ordered AgGa₀.₅Al₀.₅O₂ (P3̄m1, trigonal) by an optimally tuned hybrid with spin-orbit coupling -> calculated energy gap 3.2 eV
Sr₃In₂O₆ (Pmc2₁, orthorhombic) by HSE06 hybrid DFT -> calculated energy gap 3.3 eV
ordered Mg₀.₅Zn₀.₅Te (P4̄m2, tetragonal) by HSE06 hybrid DFT -> calculated energy gap 2.5 eV
Hf2ZrN (P63/mmc) by r2SCAN meta-GGA -> calculated energy gap 0.0 eV